Calculations on Ag2 Cd1 Mg2 Te4 (310) (space group No. 12) with r²SCAN+rVV10 yield a specific surface energy of 0.41 J/m2.
Calculations on the (104) surface of Sc4Rh3Ir (space group I4/mmm) with DFT-r2SCAN yield a specific surface energy of 2.03 J/m2.